First-principles data

Calculations on a free-standing (100) film of 6 cation layers cut from polar orthorhombic (Pca21) Hf0.5Zr0.5O2 (polar axis c, Hf and Zr in alternate planes, 1×2 cell, bare, doped with 2 Gd for Hf and 1 O vacancy per 51 Å² cell, dopants in the outermost cation layer at the face with the lower vacuum level before doping) with one-shot HSE06 on r2SCAN+rVV10 orbitals and geometries (remark: not checked against measurements; the doped film is only metastable) yield a dopant formation energy with bixbyite Gd$_{2}$O$_{3}$ as source and monoclinic HfO$_{2}$ as sink of 0.122 eV per Gd.